First-principles data

With DFT-r2SCAN, we obtain for Y2MnFeSi2 (space group P-4m2) a g(E_F) of 0.59 per eV per atom.
Calculations on Co3Te8 (cobalt telluride) (space group R-3) with DFT-r2SCAN yield a g(E_F) of 0.18 per eV per atom.
Calculations on Na5(CN2)3 (space group Im-3m) with DFT-r2SCAN yield a g(E_F) of 0.36 per eV per atom.
Calculations on La3Pd7Ge2 (lanthanum palladium germanide) (space group I4/mmm) with DFT-r2SCAN yield a g(E_F) of 0.54 per eV per atom.
With DFT-r2SCAN, we obtain for CuHfSnS4 (copper hafnium tin sulfide) (space group Imma) a g(E_F) of 0.26 per eV per atom.
Calculations on MgPtAuIn (space group F-43m) with DFT-r2SCAN yield a g(E_F) of 0.28 per eV per atom.
With DFT-r2SCAN, we obtain for the Ca-Ni-Al compound CaNiAl (space group Pnma) a g(E_F) of 0.50 per eV per atom.
Calculations on the Zr-Fe compound Zr4Fe (space group I4/m) with DFT-r2SCAN yield a g(E_F) of 1.13 per eV per atom.